Si, cobalt at an interstitial site (Co_i)
functional: DFT-HSE06
(1+/0) defect level above the top of the valence band: 1.12 eV
(1+/0) defect level below the bottom of the conduction band: 0.02 eV
measured: Si (Fd-3m): defect level above the valence band = 0.31 eV (for Co, donor, assigned to interstitial Co, site assignment unconfirmed)

monoclinic Y2CoFeO6 (#12)
functional: r2SCAN+U
V_zz at the Y nucleus: -8.86 ×10²¹ V/m²
EFG asymmetry parameter η at the Y site: 0.59
V_zz at the Co nucleus: 3.25 ×10²¹ V/m²
EFG asymmetry parameter η at the Co site: 0.74
modulus of the cobalt nuclear quadrupole coupling e²Qq/h: 33.0 MHz
highest nuclear quadrupole resonance frequency of cobalt: 6.66 MHz

hexagonal Pd3AgAu3 (#176)
functional: DFT-r2SCAN
EFG asymmetry parameter η at the Pd site: 0.49

orthorhombic YMo2Fe10 (#71)
functional: r2SCAN + spin-orbit coupling
orbital moment μ_L of Y for b-axis magnetisation: -0.006 Bohr magnetons
orbital moment μ_L of Mo for b-axis magnetisation: 0.008 Bohr magnetons
local orbital moment on Mo for spin quantisation along the c axis: -0.004 Bohr magnetons

In4As3P (P-43m), Ni on In's site
functional: r2SCAN+rVV10 with HSE06 band edges
remark: further charges may be stable
(0/1−) defect level above the top of the valence band: 0.34 eV
(0/1−) defect level below the bottom of the conduction band: 0.31 eV

tetragonal TaNb3Mn4 (#123)
functional: DFT-r2SCAN
E_hull: 47 meV atom⁻¹

tetragonal Ir4PtIn5 (#123)
functional: DFT-r2SCAN
V_zz at the Pt nucleus: 7.08 ×10²¹ V/m²
EFG asymmetry parameter η at the Pt site: 0.00

Mn6AlSi (P4/mmm)
functional: r2SCAN + spin-orbit coupling
silicon orbital moment m_orb for S ∥ a: -0.002 Bohr magnetons
orbital moment μ_L of Si for b-axis magnetisation: 0.001 Bohr magnetons

monoclinic Cu2HgSiSe3S (#8)
functional: DFT-r2SCAN
Cu rms displacement from equilibrium along a, ⟨u_a²⟩^(1/2), at 298 K: 0.136 Å
rms displacement of Cu along the b axis at 298 K: 0.131 Å
root-mean-square displacement of copper along the c axis at 298 K: 0.137 Å
Hg rms displacement from equilibrium along a, ⟨u_a²⟩^(1/2), at 298 K: 0.156 Å
rms displacement of Hg along the b axis at 298 K: 0.135 Å
root-mean-square displacement of mercury along the c axis at 298 K: 0.150 Å

rhombohedral CdIn4As4Se (#160), hole-type charge carriers
functional: r2SCAN + spin-orbit coupling
remark: The undoped crystal's own electrons and holes change the coefficient by 10 μV/K or more up to 10¹⁸ per cm³ at 300 K, up to 10¹⁹ at 600 K and up to 10²⁰ at 900 K, and the second set's often at heavier doping and lower temperature too. Those values, of which some even have their sign reversed, hang on the gap, and on giving electrons and holes the same relaxation time. r2SCAN usually makes a gap too narrow. HSE06 gives these bands a gap of 0.35 eV
thermoelectric power (TEP) at 300 K with doping of 1e+19 per cubic centimetre: 164 μV K⁻¹

monoclinic Cu6Sn5(110)/orthorhombic LaAsTe(100)
functional: r2SCAN+rVV10 with HSE06 band edges
remark: this method failed a lab check: a barrier's change between two metals on one substrate
E_F − E_v at the interface: 0.21 eV

tetragonal Hf4Fe3Cu (#123)
functional: r2SCAN + spin-orbit coupling
spin contribution to the magnetization: 0.05 T

orthorhombic V2FePt3 (#65)
functional: r2SCAN + spin-orbit coupling
orbital moment μ_L of Fe for b-axis magnetisation: 0.066 Bohr magnetons
iron orbital moment m_orb for S ∥ a: 0.058 Bohr magnetons

orthorhombic Te2SO7 (#31)
functional: r2SCAN+rVV10
upper-bound estimate of the polarization reversal barrier E_b: 140 meV atom⁻¹
polar double-well depth (upper bound): 140 meV atom⁻¹

monoclinic AgHgSbSe2 (#11), hole-type charge carriers
functional: r2SCAN + spin-orbit coupling
remark: The undoped crystal's own electrons and holes change the coefficient by 10 μV/K or more up to 10¹⁸ per cm³ at 300 K, up to 10¹⁹ at 600 K and up to 10²⁰ at 900 K, and the second set's often at heavier doping and lower temperature too. Those values, of which some even have their sign reversed, hang on the gap, and on giving electrons and holes the same relaxation time. r2SCAN usually makes a gap too narrow. HSE06 gives these bands a gap of 0.33 eV
thermoelectric power (TEP) at 600 K with doping of 1e+18 per cubic centimetre: -49 μV K⁻¹

cubic Ba2FePdO6 (#225)
functional: r2SCAN+U
electronic DOS g(E_F): 0.50 per eV per atom
Sommerfeld parameter γ from the bare DOS at E_F: 11.8 mJ/(mol K²)